Crystal & Symmetry & Case & Functional & Harmonic wavenumber for a supercell of 64 lattice sites with single-k-point sampling [cm-1] \\
\hline
diamond cubic Si & Fd-3m & Sb on Si's site next to interstitial N, charge 0, Cs symmetry, local vibrational mode: the 2nd highest of 3 & RPBE at r2SCAN's lattice & 656 \\